First-principles data

## hexagonal GaN, Ga_{i}–B_{Ga}, charge 0, spin 1/2, about Cs symmetry, nucleus: N with 4 Ga at 1.92 to 1.96 Å, 3.92 Å from the atom with the most spin, mean of 2 alike
DFT-HSE06 results
isotropic ¹⁴N hyperfine coupling a: 10.5 MHz
axial ¹⁴N hyperfine coupling b (A∥ = a + 2b): 1.77 MHz
quadrupole coupling eQVzz/h of ¹⁴N: -0.56 MHz
field-gradient asymmetry η: 0.46
net spin on the atom (in its Voronoi cell): 0.034 electrons
net s spin on the atom (in its PAW sphere): 0.004 electrons

## wurtzite AlN (P6_3mc, hexagonal), Co_{Al}, charge -1, spin 3/2, about C3v symmetry, nucleus: N with 3 Al at 1.84 to 1.86 Å and 1 Co at 2.02 Å, 2.02 Å from the atom with the most spin, mean of 3 alike
r2SCAN on HSE06 geometries results
remark: in a test radical the isotropic part was over 25% off the all-electron value
isotropic ¹⁴N hyperfine coupling a: 4.42 MHz
axial ¹⁴N hyperfine coupling b (A∥ = a + 2b): 0.95 MHz

## h-BN (P6_3/mmc, hexagonal), Be_{B}–B_{N}, at the measured lattice, charge 0, spin 1/2, about Cs symmetry, nucleus: N with 3 B at 1.41 to 1.46 Å, 2.66 Å from the atom with the most spin, mean of 2 alike
DFT-HSE06 results
isotropic ¹⁴N hyperfine coupling a: 0.84 MHz
axial ¹⁴N hyperfine coupling b (A∥ = a + 2b): 1.63 MHz
net spin on the atom (in its Voronoi cell): 0.029 electrons
net s spin on the atom (in its PAW sphere): 0.001 electrons
net p spin on the atom (in its PAW sphere): 0.020 electrons

## beta-Si3N4 (P63/m), Hf on Si's site next to interstitial O, charge -1, spin 1/2, about C1 symmetry, nucleus: N with 2 Si at 1.70 to 1.78 Å and 1 Hf at 2.08 Å, 2.06 Å from the atom with the most spin
PBEsol on HSE06 geometries results
remark: this charge is never the stable one
isotropic ¹⁴N hyperfine coupling a: 10.4 MHz
axial ¹⁴N hyperfine coupling b (A∥ = a + 2b): 23.6 MHz
quadrupole coupling eQVzz/h of ¹⁴N: 1.70 MHz
net spin on the atom (in its Voronoi cell): 0.442 electrons